GaN (gallium mononitride), Sn-Ca pair (Sn_Ga–Ca_Ga), charge +1, spin 1/2, about C1 symmetry, nucleus: Ga with 4 N at 1.93 to 1.95 Å, 4.65 Å from the atom with the most spin by r2SCAN on HSE06 geometries (remark: the sign means little, as η is near 1) -> quadrupole coupling eQVzz/h of ⁶⁹Ga 4.30 MHz